First-principles data

Calculations on Mg<sub>4</sub>SSe<sub>2</sub>Te (space group I-42m, #121) with SCAN+rVV10 yield a ΔE<sub>f</sub> of -1.36 eV atom⁻¹.
Calculations on SnSiO4 (space group R3m) with PBEsol+D3(BJ) (remark: doubtful: it includes the strain energy of another functional's geometry) yield a ΔE<sub>f</sub> of -1.87 eV atom⁻¹.
Calculations on MgPtGa (space group I4mm, #107) with MACE-MPA-0 (machine-learned potential) yield a ΔE<sub>f</sub> of -0.61 eV atom⁻¹.
Calculations on RbCd<sub>4</sub>Bi<sub>3</sub> (space group P4/mmm, #123) with HSE06 (remark: doubtful: it includes the strain energy of another functional's geometry) yield a ΔE<sub>f</sub> of -0.17 eV atom⁻¹.